Simulation summary

At the r2SCAN + transition-state theory with a kT/h prefactor level, a dangling bond of Si3≡Si• type near the Si(001)/HfO₂ interface (0.7 Å into the Si from interface 2, the lower (001) face of Si against HfO2, total charge -1, reaction: Si-H → H in one of that atom's back bonds) (remark: one path at one site in one model; a carrier stays in the bands, so the reacting atoms have another charge; the same calculation in HSE06 missed its lab check) shows a log10 of the forward rate constant (s⁻¹) from the ZPE-corrected barrier at 125 °C of -4.6, a log10 of the forward rate constant (s⁻¹) from the ZPE-corrected barrier at 400 °C of 2.8, a log10 of the ZPE-corrected reverse rate constant in s⁻¹ at 125 °C of 6.4 and a log10 of the ZPE-corrected reverse rate constant in s⁻¹ at 400 °C of 9.3. At the RPBE + transition-state theory with a kT/h prefactor level, an N DB (backed by 2 Si) near the Si(110)/nitrided SiO₂ interface (0.3 Å into the amorphous SiO2 from interface 2, total charge 0, reaction: N-H + H′2 → N-H′ + HH′) (remark: one path at one site in one model; the same calculation in HSE06 missed its lab check) shows a log10 of the forward rate constant (s⁻¹) from the ZPE-corrected barrier at 125 °C of -26.8, a log10 of the forward rate constant (s⁻¹) from the ZPE-corrected barrier at 400 °C of -10.3, a log10 of the ZPE-corrected reverse rate constant in s⁻¹ at 125 °C of -26.8 and a log10 of the ZPE-corrected reverse rate constant in s⁻¹ at 400 °C of -10.4. According to r2SCAN+rVV10 + transition-state theory with a kT/h prefactor, a near-interface Si dangling bond (two C and one O back-bonds) at SiO₂/3C-SiC(001) (0.8 Å into the 3C-SiC from interface 1, total charge 0, reaction: Si• + H2 → Si-H + H) (remark: one path at one site in one model; the reactants have a lower arrangement; the same calculation in HSE06 missed its lab check) has a log10 of the forward rate constant (s⁻¹) from the ZPE-corrected barrier at 125 °C of 5.7 and a log10 of the forward rate constant (s⁻¹) from the ZPE-corrected barrier at 400 °C of 8.9. According to HISS + transition-state theory with a kT/h prefactor, a dangling bond on a Si atom bonded to three O atoms, near the interface of nitrided SiO₂ on Si₀.₇₅Ge₀.₂₅(110) strained to Si (6.1 Å into the amorphous SiO2 from interface 1, total charge +1, reaction: Si-H + H on an anion → bare Si + H2) (remark: one path at one site in one model; the same calculation in HSE06 missed its lab check) has a log10 of the forward rate constant (s⁻¹) from the ZPE-corrected barrier at 125 °C of 6.5, a log10 of the forward rate constant (s⁻¹) from the ZPE-corrected barrier at 400 °C of 9.3, a log10 of the ZPE-corrected reverse rate constant in s⁻¹ at 125 °C of 10.3 and a log10 of the ZPE-corrected reverse rate constant in s⁻¹ at 400 °C of 11.6. At the HSE06 + transition-state theory with a kT/h prefactor level, near-interfacial oxygen vacancy in the Al₂O₃/Si(001) system (0.5 Å into the amorphous Al2O3 from interface 2, the lower (001) face of Si against Al2O3, total charge +1, reaction: H in the O vacancy → the vacancy + H on a nearby anion) (remark: one path at one site in one model; not checked against measurements) shows a log10 of the forward rate constant (s⁻¹) from the ZPE-corrected barrier at 125 °C of -5.2 and a log10 of the forward rate constant (s⁻¹) from the ZPE-corrected barrier at 400 °C of 2.4.